DFT results

LuWO4 (No. 13), at 20 gigapascals | HSEsol | V/N 10.5 Å^3/atom
AgCuBi (No. 107) | PBEsol | V/N 19.3 Å^3/atom